SmSI in P2₁/c | DFT-PBE (remark: 4f moments left out) | magnetic moment 0.0 μB/atom
rock-salt TiC, ion: Cu, by: interstitial, directions: 1 | r2SCAN+rVV10 (on a learned potential's structures, which DFT didn't relax again where its forces were small, with any size correction from that potential's own relaxations) | Cu interstitial migration energy E_m 1.74 eV
TaI₃Br in Cm, gap: HSE06, wavelength: 589, thickness: 500 | r2SCAN+rVV10 with independent particles and HSE06's gap, at long wavelengths | zero-frequency IPA refractive index n(0) 2.60 | zero-frequency birefringence at the independent-particle level 0.272
Sr₅P₂Cl₄ in P2/m | DFT (r2SCAN) | magnetic moment 0.0 μB/atom
Zr₂YLa₂Si₄ in Pc | DFT (r2SCAN) | mass density 5.32 g cm⁻³ | cohesive energy (E_coh) 5.51 eV/atom | density of states at the Fermi level 0.71 per eV per atom
Eu₂NBr in P3̄m1 | DFT (r2SCAN) | atomic volume 22 Å^3/atom
TcPtCl₆ in P1̄ | r2SCAN+rVV10 | atomic volume 24 Å^3/atom
AuMgSb in F4̄3m | DFT (r2SCAN) | E_form -0.5 eV/atom
TaKSe₃ in Cmc2₁ | r2SCAN+rVV10 | theoretical band gap 0.0 eV
SnLiF₃ in R3m | HSE06+D3 | theoretical lowest direct bandgap 5.16 eV | mass density 4.64 g cm⁻³ | decomposition energy ΔE_d (compound minus competing phases) 27 meV/atom
BaBe₂BO₇P in Pc, non-spin-polarized | DFT (r2SCAN) | E_form -2.9 eV/atom
GdKTe₂ in R3̄m | DFT (r2SCAN) | mass density 5.16 g cm⁻³ | decomposition energy ΔE_d (compound minus competing phases) -153 meV/atom | cohesive energy (E_coh) 4.00 eV/atom
pyrochlore Hf₂Lu₂O₇ in Fd3̄m | DFT (r2SCAN) | atomic volume 13 Å^3/atom
defect chalcopyrite Al₂CdS₄ in I4̄ | DFT (r2SCAN) | mass density 3.07 g cm⁻³ | decomposition energy ΔE_d (compound minus competing phases) -42 meV/atom | cohesive energy (E_coh) 4.03 eV/atom; vs expt.: density = 3.06 g/cm³ (thiogallate)
CuLaRaTlO₅ in P2₁ | DFT (r2SCAN) | energy of the lowest non-ferromagnetic order relative to the ferromagnetic state -81 meV per magnetic atom
FeTlO₂ in I4̄2d | DFT (r2SCAN) | largest atomic magnetic moment 3.49 μ_B | volume magnetization μ_0M 0.00 T | energy of the lowest non-ferromagnetic order relative to the ferromagnetic state -464 meV per magnetic atom
CuAu-I-type PtMn | DFT (r2SCAN) | E_form -0.8 eV/atom
CuV₃Ti₂ in R3̄m | DFT-PBEsol | mass density 6.17 g cm⁻³ | density of states at the Fermi level 1.12 per eV per atom
VK₂RbO₄ in Ccc2 | DFT (r2SCAN) | mass density 3.12 g cm⁻³ | decomposition energy ΔE_d (compound minus competing phases) 19 meV/atom | cohesive energy (E_coh) 4.63 eV/atom
V₅K₂O₁₀ in C2/m | r2SCAN+U | mass density 4.10 g cm⁻³ | decomposition energy ΔE_d (compound minus competing phases) 23 meV/atom
Mn₃CuNaSe₄ in Cmme | DFT (r2SCAN) | theoretical band gap 1.3 eV
KPt4Si3 in P4/mmm | DFT (r2SCAN) | mass density 11.04 g cm⁻³ | cohesive energy (E_coh) 5.33 eV/atom | density of states at the Fermi level 0.49 per eV per atom
CsTl4I5 in Cmmm | r2SCAN+rVV10 | atomic volume 40 Å^3/atom
HgTi4WF4 in Cm | r2SCAN+rVV10 | E_form -1.9 eV/atom